DFT results

Within MACE-MPA-0 (machine-learned potential), P on the S site (PS) (next to 3 Zr) in zirconium molybdenum sulfide ZrMoS4 (space group No. 187) (1-in-16 doping, with -1.6% equibiaxial strain parallel to (0001)) (remark: doubtful: it includes the strain energy of another functional's geometry) is found to have a substitution energy of 1.81 eV. Within PW91, Bi on the Ti site (BiTi) (site 1 of 2) in hafnium titanium nitride HfTi3N4 (space group No. 65) (1 of 12 replaced) (remark: doubtful: it includes the strain energy of another functional's geometry) is found to have a substitution energy of 8.67 eV.